DFT results

## the reaction Ru(C2H5)Cp(CO)2* → Ru(cyclo[CCHCHCHCH])(C2H5)(CO)2* + H* on Ru(10-15) precovered with 11.8 H per nm², 1.69 nm² cell
RPBE//rev-vdW-DF2 results
remark: only an estimate, as no saddle converged
E_TS relative to the gas-phase reactant: 1.40 eV

## SiBr3I(ads) → SiBr2I(ads) + Br(ads) on Si-terminated Mo5Si3(110)
RPBE//rev-vdW-DF2 results
remark: DFT didn't follow the whole path
E_TS relative to the gas-phase reactant: 0.53 eV

## elementary step H2O2* → OOH* + H* on CO-covered Ir(111) with 7.8 preadsorbed CO per nm², A = 1.03 nm²
optB88-vdW//rev-vdW-DF2 results
remark: the same calculation in rev-vdW-DF2 missed its lab check on clean surfaces' barriers; the layer rearranges into a higher form than its reference, and a lower one may exist; any barrier to entering the layer is left out
E_TS relative to the gas-phase reactant: 0.18 eV

## reaction Mo(CH2CHCH2)Cp(CO)2* → Mo(cyclo[CCHCHCHCH])(CH2CHCH2)(CO)2* + H* on Mo(321) precovered with 6.6 CO per nm², A = 1.67 nm²
optB88-vdW//rev-vdW-DF2 results
remark: the same calculation in rev-vdW-DF2 missed its lab check on clean surfaces' barriers; the barrier may be far too high, as the path may not begin at the reactant's lowest pose; the barrier may be too low, as DFT didn't follow the whole path; any barrier to entering the layer is left out
E_TS relative to the gas-phase reactant: -2.02 eV

## reaction Si3H8* → SiH3SiH2* + SiH3* on Si-terminated tetragonal MoSi2(112) precovered with 9.7 CO per nm², A = 1.24 nm²
r2SCAN+rVV10//rev-vdW-DF2 results
remark: the same calculation in rev-vdW-DF2 missed its lab check on clean surfaces' barriers; the layer has a lower arrangement that the search missed; the surface itself rearranges; counts from the reactant's rearranged layer; may include a further rebuilding of the surface; only an estimate, as no saddle converged
E_TS relative to the gas-phase reactant: 2.40 eV

## elementary step *HCOOH → *HCOO + *H on Rh(111) in the presence of 1.9 adsorbed MeCp per nm², A = 1.57 nm²
optB88-vdW//rev-vdW-DF2 results
remark: the same calculation in rev-vdW-DF2 missed its lab check on clean surfaces' barriers; any barrier to entering the layer is left out
E_TS relative to the gas-phase reactant: -0.50 eV

## SiH3CH3(ads) → SiH2CH3(ads) + H(ads) on Mo3Si(110) (Si termination, C precoverage 11.1 nm⁻²), A = 1.35 nm²
optB88-vdW//rev-vdW-DF2 results
remark: the same calculation in rev-vdW-DF2 missed its lab check on clean surfaces' barriers; the layer has a lower arrangement that the search missed; the surface itself rearranges; counts from the reactant's rearranged layer; may include a further rebuilding of the surface; any barrier to entering the layer is left out
E_TS relative to the gas-phase reactant: 0.09 eV

## SiHCl3* dissociation to SiHCl2* + Cl* on the (10-12) face of Si-terminated TaSi2 carrying 7.9 CH3 per nm², A = 1.53 nm²
rev-vdW-DF2 results
remark: this method missed its lab check on clean surfaces' barriers; the layer has a lower arrangement that the search missed; the barrier may be too high, as the path starts above the reactants' lowest state; the surface itself rearranges; the layer rearranges into a higher form than its reference, and a lower one may exist; the barrier may be too low, as DFT didn't follow the whole path
E_TS relative to the gas-phase reactant: 1.49 eV

## reaction Ni(dmap)2* → Ni(dmap)* + dmap* on Al/Ni-terminated NiAl(110) precovered with 11.0 H per nm², 1.64 nm² cell, dmap: 1-dimethylamino-2-propoxide
RPBE//rev-vdW-DF2 results
remark: the barrier may be far too high, as the path may not begin at the reactant's lowest pose; the saddle has no imaginary mode on a rigid slab; the surface itself rearranges; a lower path may have been missed; any barrier to entering the layer is left out; DFT didn't follow the whole path
E_TS relative to the gas-phase reactant: 0.65 eV

## dissociation of adsorbed Si2Cl6 into 2 adsorbed SiCl3 on the Si-terminated NbSi2(10-12) surface precovered with 16.9 Nb per nm², A = 1.53 nm²
optB88-vdW//rev-vdW-DF2 results
remark: the same calculation in rev-vdW-DF2 missed its lab check on clean surfaces' barriers; the surface itself rearranges; the layer rearranges into a lower form than its reference; the layer is metastable; only an estimate, as no saddle converged; a reactant or product has no intact minimum
E_TS relative to the gas-phase reactant: -2.16 eV

## the reaction Si2Cl6* → 2 SiCl3* on Co/Si-terminated CoSi(100) precovered with 3.4 PF3 per nm², 1.17 nm² cell
RPBE//rev-vdW-DF2 results
remark: the barrier may be far too high, as the path may not begin at the reactant's lowest pose; further bonds break past the saddle
E_TS relative to the gas-phase reactant: 3.73 eV
ΔE_TS relative to the clean surface (gas-phase reference for both): 3.12 eV

## Al(CH3)3* → Al(CH3)2* + CH3* on Al-terminated Al3Ta(110) with 8.6 CH3O nm⁻² preadsorbed, A = 1.4 nm²
r2SCAN+rVV10//rev-vdW-DF2 results
remark: the same calculation in rev-vdW-DF2 missed its lab check on clean surfaces' barriers; the layer has a lower arrangement that the search missed; the saddle has no imaginary mode on a rigid slab; the surface itself rearranges; the layer rearranges into a higher form than its reference, and a lower one may exist; getting through the layer probably has a higher barrier
E_TS relative to the gas-phase reactant: 1.61 eV

## reaction SiH3Cl* → SiH2Cl* + H* on Si-terminated MnP-type RhSi(011) (axes b < a < c) precovered with 4.4 PF3 per nm², A = 1.58 nm²
RPBE//rev-vdW-DF2 results
remark: any barrier to entering the layer is left out
E_TS relative to the gas-phase reactant: 1.03 eV

## splitting of surface-bound AlCl3 into surface-bound AlCl2 and Cl on the Al/Sc-terminated (111) face of Al3Sc already carrying 16.4 adsorbed aluminum atoms per square nanometer, A = 1.16 nm²
rev-vdW-DF2 results
remark: this method missed its lab check on clean surfaces' barriers; the surface itself rearranges; further bonds break past the saddle
E_TS relative to the gas-phase reactant: -1.34 eV
ΔE_TS relative to the clean surface (gas-phase reference for both): 0.38 eV

## reaction SiH3N(CH3)2* → SiH2N(CH3)2* + H* on Ni-terminated δ-Ni2Si(100) (axes b < a < c) precovered with 2.9 PF3 per nm², A = 1.05 nm²
r2SCAN+rVV10//rev-vdW-DF2 results
remark: the same calculation in rev-vdW-DF2 missed its lab check on clean surfaces' barriers; the layer rearranges into a higher form than its reference, and a lower one may exist
E_TS relative to the gas-phase reactant: -2.11 eV
ΔE_TS relative to the clean surface (gas-phase reference for both): 0.32 eV

## reaction Ni(EtCp)2* → Ni(cyclo[C(CHCH3)CHCHCHCH])(EtCp)* + H* on Ni/Si-terminated NiSi(111) precovered with 2.6 N(CH3)2 per nm², A = 1.54 nm²
rev-vdW-DF2 results
remark: this method missed its lab check on clean surfaces' barriers; any barrier to entering the layer is left out
E_TS relative to the gas-phase reactant: -0.52 eV

## reaction Al(CH3CH(CH2)CH3)2(Cp)* → Al(CH3CH(CH2)CH3)(Cp)* + CH3CH(CH2)CH3* on Al/Cu-terminated η2-CuAl(001) (axes b < c < a)
rev-vdW-DF2 results
remark: this method missed its lab check
E_TS relative to the gas-phase reactant: -1.60 eV

## the reaction Cu(hfac)(cod)* → Cu(cod)* + hfac* on Al-terminated θ-CuAl2(001) precovered with 3.8 C2H5 per nm², 1.83 nm² cell, cod: 1,5-cyclooctadiene, hfac: hexafluoroacetylacetonate
rev-vdW-DF2 results
remark: this method missed its lab check on clean surfaces' barriers; the layer rearranges into a higher form than its reference, and a lower one may exist
E_TS relative to the gas-phase reactant: -2.13 eV

## the reaction Ru(C6H6)(chd)* → Ru(C6H6)* + chd* on Al/Ru-terminated RuAl(110), chd: 1,3-cyclohexadiene
RPBE//rev-vdW-DF2 results
remark: the path may rise further; only an estimate, as no saddle converged
E_TS relative to the gas-phase reactant: 2.35 eV

## dissociation of adsorbed Ti(CH3)Cl3 into adsorbed Ti(CH2)Cl3 and adsorbed H on the Al-terminated (110) surface of Al3Ti precovered with 17.1 H per nm², A = 1.4 nm²
r2SCAN+rVV10//rev-vdW-DF2 results
remark: the same calculation in rev-vdW-DF2 missed its lab check on clean surfaces' barriers; the search may have missed a lower arrangement of the layer; a lower path may have been missed; any barrier to entering the layer is left out
E_TS relative to the gas-phase reactant: 0.15 eV

## reaction ZrCpCl3* → Zr(cyclo[CCHCHCHCH])Cl3* + H* on Si-terminated ZrSi2(021) (axes c < a < b)
RPBE//rev-vdW-DF2 results
remark: the barrier may be too low, as DFT didn't follow the whole path
E_TS relative to the gas-phase reactant: 1.43 eV